Simulation summary

Compound, Space group, Case, Theory, Remark, Result
otherwise clean Si(111)-2x2 adatom structure, -, "reaction Br* + H* → HBr(g) (recombinative desorption) at an adatom and the nearest rest atom (Si-Br and Ge-H), 1.54 nm² slab cell", r2SCAN+rVV10, -, ZPE(separated products) − ZPE(initial state) -0.09 eV
AlCl₃ adsorbed on hydroxylated α-quartz SiO₂(0001) with 9.7 geminal OH groups per nm², -, "undissociated, 0.70 molecules/nm²", RPA+rSE@PBEsol//r2SCAN+rVV10, "not checked against measurements; counts from the monomer, though the vapour can be largely dimers", binding energy to the surface (negative if bound) -1.53 eV
cubic CoSi₂ (cobalt disilicide), #225, "unsupported 1.24-nm-thick nanosheet with (100) faces, made, 9 atomic layers, Si-terminated on both sides, ordered Cl adlayer of 7.1 atoms/nm² on the top surface, T = 300 K, transport along [001]", PBEsol on rescaled r2SCAN geometries, not checked against measurements, Sharvin conductance per unit width with EF shifted by -0.2 eV 12.9 G₀/nm; Sharvin conductance per unit width with EF shifted by -0.1 eV 12.5 G₀/nm; Sharvin conductance per unit width with EF shifted by +0.1 eV 12.2 G₀/nm; Sharvin conductance per unit width with EF shifted by +0.2 eV 11.0 G₀/nm
amorphous Al2O3 with 7.2 OH per nm², -, "reaction CHO2* + H* → H2 + CO2* at a full inhibitor layer of HCOOH (bound by HCOOH + OH* → CHO2* + H2O; 4.5 per nm²), 1.11 nm² cell", optB88-vdW//r2SCAN+rVV10, r2SCAN+rVV10 missed its lab check on layers' densities and losses; one patch of a glass that a learned potential made; the initial surface has a lower form; the slab has a lower form, energy barrier 1.78 eV
OH-terminated amorphous HfO₂ (6.7 OH nm⁻²), -, "reaction [C6H13S]* + HfCl4 → Cl* + [C6H13S]HfCl3 at a full inhibitor layer of hexanethiol (bound by HexSH + OH* → C6H13S* + H2O; 4.2 per nm²), less one molecule per cell,, lateral cell area: 1.19 nm²", r2SCAN+rVV10, not checked against measurements; one patch of a glass that a learned potential made; the separated products may be too high, "ΔE, separated reactants → separated products 0.30 eV"
aniline adsorbed on amorphous Si3N4 with 4.3 NH2 and 4.3 NH per nm², -, "undissociated, 0.86 molecules/nm²", rev-vdW-DF2//r2SCAN+rVV10, "not checked against measurements; one small patch, and a learned potential made the glass; the surface is metastable, as it has a lower form", binding energy to the surface (negative if bound) -0.81 eV
gas-phase dissociation Zn(OiPr)2 → Zn(OiPr) + OiPr, -, -, r2SCAN-D4//ωB97X-D3(BJ), not checked against measurements, bond dissociation energy D_0 3.48 eV
aqueous [RuF3(OH)2(H2O)]⁻, -, "octahedral, triplet", ωB97M-V/SMD//B3LYP-D4 with no outer waters, -, lowest Ru–F Wiberg bond index 0.37; largest WBI among the Ru–F bonds 0.52; minimum Ru–OH Wiberg bond order 0.67; greatest Wiberg bond index from Ru to a hydroxido ligand 0.75; Wiberg bond index (WBI) of the Ru–water bond 0.25